DFT results

| Crystal | Space group | Theory | Result |
|---|---|---|---|
| TiCr5 | Cmmm | r2SCAN | unscreened plasma frequency 3.49 eV; vF,rms 3.62 ×10⁵ m/s; resistivity–mean free path product (ρλ) 16.3 ×10⁻¹⁶ Ω m²; ħω_p,min 2.77 eV; largest principal plasma frequency 4.29 eV; product of resistivity and electron mean free path along the most favourable axis 9.63 ×10⁻¹⁶ Ω m² |
| BaCa3Ni2 | C2/m | r2SCAN+rVV10 | average net Bader charge per Ba atom 0.76 e; average net Bader charge per Ca atom 0.82 e; average net Bader charge per Ni atom -1.61 e |
| MgSc₂YN | P4/mmm | r2SCAN | Y 4d partial density of states at the Fermi level per eV per Y atom 1.07; Sc 3d partial density of states at the Fermi level per eV per Sc atom 1.06; N 2p partial density of states at the Fermi level per eV per N atom 0.023 |
| silicon dioxide (SiO₂) | Ibam | r2SCAN + spin-orbit coupling | spin-splitting energy ΔE (VB) 0.00 meV; valence-band spin-splitting coefficient α 0.00 eV Å; CB spin splitting 0.00 meV; linear spin-splitting coefficient of the conduction band 0.00 eV Å |